optB86b-vdW predicts that the (100) surface of bismuth selenide (Bi2Se3) (P21/m) (7.2 Å thick) (remark: doubtful: it includes the strain energy of another functional's geometry) has an E_surf of 0.23 J m⁻².
DFT-PBEsol gives the (100) surface of SrScSb (P4/nmm) (4.5 Å film) an E_surf of 0.82 J m⁻².
DFT-r2SCAN predicts that ZnCu3Pt(100) (C2/m) (8.2 Å thick) has an E_surf of 1.53 J m⁻².
MACE-MPA-0 (machine-learned potential) predicts that the (100) surface of Mg2ZnO3 (Cmc21) (14.7 Å film) has an E_surf of 1.34 J m⁻².
DFT-PBEsol predicts that the (110) surface of ZrPdAg (I4mm) (4.9 Å film) has an E_surf of 1.52 J m⁻².
MS0 predicts that the (11-20) surface of Mg2Zn3STe4 (R3m) (6.4 Å film) (remark: doubtful: it includes the strain energy of another functional's geometry) has an E_surf of 0.36 J m⁻².
DFT-r2SCAN predicts that Al4Cr(001) (I4/m) (10.3 Å thick) (remark: doubtful) has an E_surf of 1.38 J m⁻².
optB88-vdW predicts that the (11-20) surface of Ta4ZnGaC2 (P-6m2) (6.2 Å film) (remark: doubtful: it includes the strain energy of another functional's geometry) has an E_surf of 2.80 J m⁻².